polar orthorhombic (Pca21) Hf0.5Zr0.5O2 with Cr on 12.5% of the cation sites and compensating vacancies on 3.12% of the O sites, stress-free, one quasi-random Hf14Zr14Cr4O62 cell, uniform polarization reversal with oxygen crossing the cation planes, through Pbcm by HSE06 on r2SCAN+rVV10 geometries (remark: not checked against measurements) → ferroelectric switching energy barrier 214.5 meV per formula unit
polar orthorhombic ZrO2 (space group Pca2_1) with 12.5% of the cations replaced by Gd and 6.25% of the anions replaced by F, cell relaxed to zero stress, single Zr28Gd4O60F4 SQS, lowest-energy polarization inversion path found with no imposed uniformity, 32 f.u. by HSE06 on r2SCAN+rVV10 geometries (remark: not checked against measurements) → ferroelectric switching energy barrier 39.9 meV per formula unit
gallium-doped wurtzite Zn0.67Mg0.33O (4.17% of the cation sites) with 2.08% compensating cation vacancies, no applied stress, one quasirandom Zn29Mg16Ga2O48 supercell, single-domain homogeneous reversal by way of the h-BN-type structure by HSE06 on r2SCAN+rVV10 geometries (remark: not checked against measurements) → ferroelectric switching energy barrier 56.4 meV per formula unit
Mg-doped polar orthorhombic Hf0.5Zr0.5O2 (Pca2₁) with Mg on 6.25% of cation sites and charge-compensating vacancies on 3.12% of O sites, (111) film, +2% biaxial strain, one Hf15Zr15Mg2O62 SQS, lowest-barrier unconstrained switching path found, 32 f.u. by DFT (LDA) (remark: not checked against measurements) → ferroelectric switching energy barrier 12.3 meV per formula unit
Mg and Si co-doped wurtzite Al0.67Sc0.33N (4.17% and 4.17% of cation sites, respectively), cell relaxed to zero stress, single Al28Sc16Si2Mg2N48 SQS, lowest-energy polarization inversion path found with no imposed uniformity, 48 f.u. by r2SCAN+rVV10 (remark: not checked against measurements) → ferroelectric switching energy barrier 61.8 meV per formula unit
polar o-HfO2 co-doped on the cation sublattice with Al (6.25%) and Nb (6.25%), (001) thin film, in-plane biaxial strain -2%, one Hf28Al2Nb2O64 quasirandom supercell, homogeneous ferroelectric switching along the polar/spacer layer-exchange path by DFT-r2SCAN (remark: not checked against measurements) → ferroelectric switching energy barrier 83.5 meV per formula unit, energy of the switched state referenced to the as-built state, dopants staying on the same sites 9.7 meV per formula unit, Ps = ΔP/2 along the c axis 55.4 μC/cm²
Zn and W co-doped wurtzite GaN (6.25% and 2.08% of cation sites, respectively), no applied stress, one quasirandom Ga44Zn3WN48 supercell, single-domain homogeneous reversal by way of the h-BN-type structure by DFT-PBEsol (remark: not checked against measurements) → ferroelectric switching energy barrier 408.6 meV per formula unit, energy of the switched state referenced to the as-built state, dopants staying on the same sites -3.1 meV per formula unit, Ps = ΔP/2 along the c axis 132.8 μC/cm²
Zn and Hf co-doped wurtzite AlN (8.33% and 8.33% of cation sites, respectively), (0001)-oriented film at -1% epitaxial strain, biaxial, one Al40Zn4Hf4N48 special quasirandom structure, uniform switching through the hexagonal layered (h-BN-type) phase by DFT-PBEsol (remark: not checked against measurements) → ferroelectric switching energy barrier 394.0 meV per formula unit, energy of the switched state referenced to the as-built state, dopants staying on the same sites 2.9 meV per formula unit, Ps = ΔP/2 along the c axis 130.1 μC/cm²
Mg and Hf co-doped wurtzite AlN (8.33% and 8.33% of cation sites, respectively), (0001)-oriented film at 0% epitaxial strain, biaxial, one Al40Mg4Hf4N48 special quasirandom structure, uniform switching through the hexagonal layered (h-BN-type) phase by DFT-PBEsol (remark: not checked against measurements) → ferroelectric switching energy barrier 289.3 meV per formula unit, energy of the switched state referenced to the as-built state, dopants staying on the same sites 4.4 meV per formula unit, Ps = ΔP/2 along the c axis 123.1 μC/cm²
Sc-doped polar orthorhombic HfO2 (Pca2₁) with Sc on 12.5% of cation sites and charge-compensating vacancies on 3.12% of O sites, (111) film, 0% biaxial strain, one Hf28Sc4O62 SQS, lowest-barrier unconstrained switching path found, 32 f.u. by DFT-PBEsol (remark: not checked against measurements) → ferroelectric switching energy barrier 31.9 meV per formula unit
wurtzite GaN with 33.3% Lu on the cation sublattice, (0001) film, +3% biaxial strain, one Ga32Lu16N48 SQS, lowest-barrier unconstrained switching path found, 48 f.u. by DFT (LDA) (remark: not checked against measurements) → ferroelectric switching energy barrier 62.9 meV per formula unit
Ca and Hf co-doped wurtzite AlN (16.7% and 16.7% of cation sites, respectively), (0001) film, 0% biaxial strain, one Al32Ca8Hf8N48 SQS, lowest-barrier unconstrained switching path found, 48 f.u. by DFT-r2SCAN (remark: not checked against measurements) → ferroelectric switching energy barrier 36.7 meV per formula unit
Be-doped polar orthorhombic ZrO2 (Pca2₁) with Be on 3.12% of cation sites and charge-compensating vacancies on 1.56% of O sites, (111) film, 0% biaxial strain, one Zr31BeO63 SQS, lowest-barrier unconstrained switching path found, 32 f.u. by DFT-r2SCAN (remark: not checked against measurements) → ferroelectric switching energy barrier 19.7 meV per formula unit
Gd-doped polar orthorhombic HfO2 (Pca2₁) with Gd on 6.25% of cation sites and charge-compensating vacancies on 1.56% of O sites, (001) film, -1% biaxial strain, one Hf30Gd2O63 SQS, lowest-barrier unconstrained switching path found, 32 f.u. by DFT-PBEsol (remark: not checked against measurements; the path passes a structure below both polar states) → ferroelectric switching energy barrier 30.0 meV per formula unit
ZrO2 (orthorhombic, Pca21, polar) with 1.56% of the anions replaced by Se, unstressed, Zr32O63Se simulation cell, polarization switching of 32 f.u. along the lowest unconstrained path identified by r2SCAN+rVV10 (remark: not checked against measurements) → ferroelectric switching energy barrier 37.3 meV per formula unit
Nd-doped polar orthorhombic HfO2 (Pca2₁) with Nd on 6.25% of cation sites and charge-compensating vacancies on 1.56% of O sites, (001) film, 0% biaxial strain, one Hf30Nd2O63 SQS, lowest-barrier unconstrained switching path found, 32 f.u. by DFT-r2SCAN (remark: not checked against measurements) → ferroelectric switching energy barrier 33.4 meV per formula unit